{"compound": "Ag2Au4Sr3", "space_group": "No. 12", "method": "r2SCAN meta-GGA", "N(EF) with SOC [per eV per atom]": 0.32}